Calculated properties

rev-vdW-DF2 run on TiMo2TaSe8 [P-6m2] finished: N(E) within ~0.4 eV of EF = 0.347 states/eV per atom
r2SCAN run on ordered SrCaSi0.5Ge0.5 [Imma], under biaxial strain of -1.5% in the (001) plane finished: theoretical minimum direct band gap = 0.707 eV
vdW-DF2 run on Ta2Ru5Co [P4/mmm], under biaxial strain of +3% in the (100) plane finished: N(E) within ~0.2 eV of EF = 1.181 states/eV per atom
r2SCAN run on AlMnPd6 [P4/mmm] finished: total magnetic moment per atom = 0.59 μ_B/atom